DFT results

## an isolated pair of neutral Br and Cd atoms, lowest electronic state found, head-on collision, by centre-of-mass energy
scalar-relativistic ωB97M-V results
remark: not checked against measurements
distance of closest approach (at 1 eV): 1.963 Å
distance of closest approach (at 3 eV): 1.857 Å
distance of closest approach (at 10 eV): 1.660 Å
distance of closest approach (at 30 eV): 1.423 Å
distance of closest approach (at 100 eV): 1.143 Å
distance of closest approach (at 300 eV): 0.908 Å

## atomistic model 3 of SiO2 on the (001) surface of silicon, O atom (bonded to 2 Si at 1.62 Å with an angle of 135°; 2.0 Å from the defect's centre; 3.0 Å into the amorphous SiO2 from the interface) at a Si dangling bond (backed by three O) with added F (charge 0; 3.9 Å into the amorphous SiO2 from the interface) in a stack
r2SCAN ΔSCF on HSE06 geometries results
remark: atoms' shifts narrowly missed their lab check; one small model of the interface
core-level O 1s binding-energy shift (relative to the mean line inside the amorphous SiO2 without the defect): 0.07 eV

## amorphous HfO2 surface with an OH density of 6.7 nm⁻², reaction O-H* + HfI4 → O-HfI3* + HI at a full inhibitor layer of (dimethylamino)trimethylsilane (bound by SiMe3(NMe2) + H* → SiC3H9* + C2H7N; 2.5 per nm²), less one molecule per cell,, surface cell area 1.19 nm², p = 10 Pa
transition-state theory on HSE06-D3(BJ)//r2SCAN+rVV10 results
remark: not checked against measurements; one patch of a glass that a learned potential made; the rate leaves out the wait in a deeper state, so may be far too fast; with estimated vibrations
Arrhenius activation energy of desorption of the gaseous product (250 °C): 0.62 eV
log10 of the rate constant of desorption of the gaseous product in s⁻¹ (250 °C): 9.6

## palladium silicide (Pd2Si) (#189), Pd excess of 0.2 at.%
PBEsol + transition-state theory with r2SCAN vibrations results
remark: the same calculation in r2SCAN missed its lab check on diffusion in compounds; the vibrations may not be converged with the k-points; the crystal distorts easily, so it may depend on the cell; may be far off, as the crystal is nearly unstable; a lower path may exist
log10 of the net-transport (not tracer) diffusivity of Pd in cm²/s at 100 °C (in the basal plane): -13.3
log10 of the net-transport (not tracer) diffusivity of Pd in cm²/s at 300 °C (in the basal plane): -10.9
log10 of the net-transport (not tracer) diffusivity of Pd in cm²/s at 400 °C (in the basal plane): -10.2

## InGaZnO4 (amorphous), O atom (bonded to 1 In, 1 Ga and 1 Zn; 2.83 Å from the defect) at an O vacancy holding one H (charge +1; as H on metal; the missing O was bonded to 2 In, 1 Ga and 1 Zn; nearest metals Ga at 1.7 Å, In at 2.4 Å, Zn at 2.6 Å, In at 2.8 Å and Zn at 3.2 Å)
r2SCAN meta-GGA results
remark: such values missed their lab check; a learned potential made the glass
quadrupole coupling C_Q of ¹⁷O: 5.08 MHz
field-gradient asymmetry η: 0.20

## beta-Ga2O3 (C2/m), Na on Ga's site, charge -1, spin 1/2, on the Ga site with 6 O at a mean 2.00 Å, about C1 symmetry, nucleus: Ga with 4 O at 1.83 to 1.85 Å, 3.16 Å from the atom with the most spin
DD-PBE0 on HSE06 geometries results
quadrupole coupling eQVzz/h of ⁶⁹Ga: 12.6 MHz
net spin on the atom (in its Voronoi cell): -0.002 electrons

## Ru-on-Ru(0001) thermal ALD with (dmbd)Ru(CO)3 dosed first, O3 second and H2 third, doses: 10 Pa for 2 s then 100 Pa for 10 s then 100 Pa for 10 s, with 5 s purges, dmbd: 2,3-dimethylbutadiene
a mean-field microkinetic model on rev-vdW-DF2 (worse than guessing on published processes) results
remark: this model missed its lab check; the model has no sink for the precursor's carbon, so any that stays limits growth; no sign that the precursor is stable; rests on which adsorbates are assumed to crowd each other; the precursor may go on decomposing, so the real window may end far lower; the film may be impure
highest temperature of the ALD window (scanned from 50 to 400 °C): 400 °C

## a-In–Ga–Zn–O with cation ratio In:Ga:Zn = 3:1:2, O atom (bonded to 3 In and 1 Zn; 3.07 Å from the defect) (the highest in coupling of 3 such) at interstitial H (charge -1; as a hydroxyl; nearest metals Zn at 2.3 Å, Zn at 2.5 Å, In at 2.6 Å, In at 2.6 Å and In at 2.9 Å)
HSE06 on r2SCAN geometries results
remark: such values missed their lab check; a learned potential made the glass; it may ionize in a larger cell; metals trap two of the electrons, and in HSE06 such forms are almost never as stable as charge +1
quadrupole coupling C_Q of ¹⁷O: 4.35 MHz

## the gas-phase dissociation SiH2F(NsBu2) → SiH2(NsBu2) + F
r2SCAN-D4//ωB97X-D3(BJ) results
remark: not checked against measurements
bond dissociation energy at 0 K: 6.49 eV

## C11b MoSi2(110)/TaN(111)/C11b MoSi2(110) junction with 7 atomic layers of N-terminated rock-salt TaN, layers named in order from the bottom, domain matching 3:7:3 in surface cells, strain within 3.3%, close-packed rows offset in azimuth by 19° then 19° relative to the preceding layer
DFT (PBEsol) results
remark: the same calculation in r2SCAN missed its lab check; an idealized interface
work of adhesion (between the TaN and the upper MoSi2): 1.59 J/m²

## single gas-phase pair of neutral Cd and Xe atoms, lowest state identified, spin-unrestricted SCF
scalar-relativistic r2SCAN results
net number of unpaired spins (0.9 Å apart): 0.00
net number of unpaired spins (1 Å apart): 0.00
net number of unpaired spins (1.1 Å apart): 0.00
net number of unpaired spins (1.2 Å apart): 0.00
net number of unpaired spins (1.3 Å apart): 0.00
net number of unpaired spins (1.4 Å apart): 0.00

## lanthanum- and cerium-doped Pca2_1 ZrO2 with the two dopants on 6.25% and 3.12% of the cation sites respectively and 1.56% of the O sites vacant for charge compensation, fully relaxed, single Zr29La2CeO63 SQS
r2SCAN+rVV10 results
remark: not checked against measurements
Hill bulk modulus: 198 GPa
Hill shear modulus: 94 GPa

## free-standing (-111) slab of monoclinic (P21/c) ZrO2 with 2 cation layers, surface oxygen replaced by fluorine (2 F per O), 4 O exchanged per side per 44 Å²
HSE06 on r2SCAN+rVV10 geometries results
remark: not checked against measurements; it may have no barrier to the lower form; only metastable; the k-mesh can miss a band edge
electron affinity (from the bulk band edge, face with the higher vacuum level): 5.44 eV
electron affinity (from the bulk band edge, face with the lower vacuum level): 5.36 eV

## octahedral-to-trigonal-bipyramidal coordination change from singlet [CdCl(H2O)5]⁺ to singlet [CdCl(H2O)4]⁺ in water, atom balance closed with H2O(liq)
ωB97M-V/SMD//B3LYP-D4 with no outer waters results
remark: not checked against measurements
standard Gibbs energy change at 25 °C: 2.0 kJ/mol

## elementary step MoOCl4* + * → MoCl4* + O* on Mo5Si3(110) with Si termination
harmonic transition-state theory on RPBE//rev-vdW-DF2 results
remark: a bond is so stretched that an adsorbate may be little more than its pieces; it probably has a faster way to split; further bonds break past the saddle
log10 of the backward rate constant in s⁻¹ (300 °C, per site at unit coverages): 1.1

## gaseous ScI2(OH)⁺, doublet, rearranged, cation of: hydroxodiiodoscandium
ωB97X-D3(BJ) results
Hirshfeld charge on the Sc atom: 0.84 e
Hirshfeld charge on each I atom: 0.14 e
Hirshfeld spin population on the Sc atom: 0.01
Hirshfeld spin population on each I atom: 0.49

## gaseous Ru(dmae), name: (2-dimethylaminoethoxo)ruthenium
ωB97M-V//ωB97X-D3(BJ) results
remark: a ground state's spin is unsure
Ru 4d share of the orbital emptied by vertical ionization: 75 %
Ru 5s share of the orbital emptied by vertical ionization: 17 %
O 2p share of the orbital emptied by vertical ionization: 4 %
root-mean-square radius of the orbital emptied by vertical ionization: 1.4 Å

## single Cu adatom at an Zn-substituted close-packed step of Cu(100), with every second edge atom replaced by Zn
RPBE results
remark: the same calculation in r2SCAN+rVV10 missed its lab check on metal adatoms; the added element's arrangement is assumed
adsorption energy at the step's foot, from the free atom (negative if bound): -2.821 eV

## amorphous Si2N2O with 1.7 NH2, 3.4 OH and 3.4 NH per nm², reaction N-H* + SiH4 → N-SiH3* + H2, 1.18 nm² cell
r2SCAN+rVV10 results
remark: one patch of a glass that a learned potential made; the slab has a lower form
H-H distance at the transition state (a bond that the reaction forms): 1.55 Å
Si-N distance at the transition state (a bond that the reaction forms): 1.85 Å
N-H distance at the transition state (a bond that the reaction breaks): 1.07 Å
Si-H distance at the transition state (a bond that the reaction breaks): 2.25 Å
lower bound on the transition state's imaginary frequency: 492 cm-1

## a Si dangling bond (backed by two Si and one O) with added H near the interface of Al2O3 on Si(001), 0.6 Å into the Si from interface 1, the upper (001) face of Si against Al2O3
HSE06 hybrid DFT results
remark: one site in one model; a lower structure may be missing; this method missed its lab check
binding energy (positive if bound) relative to interstitial H 7.9 Å into the Si (Fermi level at the VBM of Si): 1.48 eV
binding energy (positive if bound) relative to interstitial H 7.9 Å into the Si (Fermi level at mid-gap of Si): 2.60 eV
binding energy (positive if bound) relative to interstitial H 7.9 Å into the Si (Fermi level at the CBM of Si): 2.31 eV

## CF3COOH adsorbed on a bare Cu2O(111) slab, adsorbed as the whole molecule, 0.81 per square nanometre
ωB97M-V//r2SCAN+rVV10 results
remark: not checked against measurements; at best metastable, as a reacted form is lower in r2SCAN+rVV10
adsorption energy (negative if bound): -0.96 eV

## amorphous GaZnO_x (Ga/Zn = 1/5), Ga atom (neighbours O at 1.84, 1.93, 1.94, 1.98 and 2.11 Å; nearest metal Zn at 2.91 Å; 4.17 Å from the defect) at interstitial H (charge 0; as H on metal; nearest metals Zn at 1.7 Å, Zn at 1.8 Å, Zn at 3.0 Å, Zn at 3.1 Å and Zn at 3.3 Å)
r2SCAN meta-GGA results
remark: a learned potential made the glass; this method's Ga and In couplings were 30 to 70% too small in two measured radicals; the isotropic part lacks core polarization; this form is never the stable one in HSE06
isotropic ⁶⁹Ga hyperfine coupling: -22.6 MHz
principal ⁶⁹Ga hyperfine value (smallest in size): -20.8 MHz
principal ⁶⁹Ga hyperfine value (middle in size): -23.5 MHz
principal ⁶⁹Ga hyperfine value (largest in size): -23.7 MHz

## a-In–Ga–Zn–O with cation ratio In:Ga:Zn = 2:1:1, O atom (bonded to 2 In, 1 Ga and 1 Zn; to 2 In and 1 Ga without the defect; 3.25 Å from the defect) at interstitial H (charge -1; as a hydroxyl; nearest metals In at 2.5 Å, Zn at 2.6 Å, Ga at 2.6 Å, In at 2.6 Å and In at 3.0 Å)
r2SCAN meta-GGA results
remark: such values missed their lab check; a learned potential made the glass; it may ionize in a larger cell; metals trap two of the electrons, and in HSE06 such forms are almost never as stable as charge +1; includes a lasting rearrangement of the glass
quadrupole coupling C_Q of ¹⁷O: -1.68 MHz
field-gradient asymmetry η: 0.33

## polar orthorhombic (Pca21) HfO2 with Be on 3.12% of the cation sites and compensating vacancies on 1.56% of the O sites, (001) film at -2% biaxial strain, one quasi-random Hf31BeO63 cell
r2SCAN+rVV10 results
mean Born effective charge of Be: 2.02 e
mean Born effective charge of Hf: 5.19 e
mean Born effective charge of O: -2.59 e

## freestanding rutile-type SnO2 (P42/mnm) nanosheet with (101) faces and a thickness of 6 cation layers, substitutional NH on O sites, 1 per side per 27 Å² cell
one-shot HSE06 on r2SCAN+rVV10 orbitals and geometries results
remark: not checked against measurements; sensitive to the arrangement of H; the k-mesh can miss a band edge
ionisation energy (mean of both faces): 6.86 eV

## Σ21 (111) twist grain boundary in diamond-cubic C
DFT (PBEsol) results
remark: not checked against measurements; the cut leaves faces that lie above the crystal's plain ones
work of separation: 7.95 J/m²

## the reaction Rh(C2H4)2Cp(g) + 18 HCOOH(g) → Rh(s) + 27 CO(g) + 31/2 H2(g) + 9 H2O(g)
r2SCAN+rVV10//rev-vdW-DF2 results
remark: this method missed its lab check, putting depositions too far uphill
electronic reaction energy: 30.83 eV
reaction free energy with each gas at 1 bar (200 °C): 4.37 eV
reaction free energy with each gas at 1 bar (300 °C): -0.18 eV
reaction free energy with each gas at 1 bar (400 °C): -4.75 eV

## the reaction Al(CH3CH(CH2)CH3)(CH3)* → Al(CH3CH(CH2)CH3)* + CH3* on Al-terminated Al3Ta(110)
harmonic transition-state theory on RPBE//rev-vdW-DF2 results
remark: no saddle, as the path falls straight to the products
log10 of the forward rate constant in s⁻¹ (200 °C): 11.0
log10 of the forward rate constant in s⁻¹ (300 °C): 11.3
log10 of the forward rate constant in s⁻¹ (400 °C): 11.5
log10 of the backward rate constant in s⁻¹ (300 °C, per site at unit coverages): 10.9

## bare Co(0001), reaction Ru(EtCp)2 → Ru(EtCp)* + EtCp* (Ru(EtCp)2 = bis(ethylcyclopentadienyl)ruthenium) at a full inhibitor layer of aniline (bound by aniline → C6H6N* + ½ H2; 2.0 per nm²), 1.47 nm² cell, gas at 10 Pa
transition-state theory on r2SCAN+rVV10 results
remark: not checked against measurements; from a constrained structure, not a true saddle; the inhibitors move aside, over an unknown barrier; with estimated vibrations
log10 of the prefactor of the reaction from the adsorbed state in s⁻¹ (250 °C): 13.1
log10 of the rate constant of the reaction from the adsorbed state in s⁻¹ (250 °C): -4.0

## gaseous InCl(NH2)2, name: diamidochloroindium
PBE0-D3(BJ)//ωB97X-D3(BJ) results
remark: not checked against measurements
vertical ionization energy: 9.21 eV
adiabatic ionization energy: 8.79 eV
vertical electron affinity: 0.23 eV
adiabatic electron affinity: 1.12 eV
anion vertical detachment energy: 2.19 eV

## AlN:Li,Ti (4.17 and 8.33 cat%, respectively), layered hexagonal structure with the layers fixed flat, fully relaxed, single Al42Ti4Li2N48 SQS
r2SCAN+rVV10 results
volume per cation site: 19.69 Å³
c/a ratio: 1.250

## tantalum arsenide (TaAs) (#109)
PBEsol + non-self-consistent spin-orbit coupling on rescaled r2SCAN geometries results
remark: not checked against measurements
bulk ballistic conductance per area at 300 K (along [110]): 0.0357 ×10¹⁵ S/m²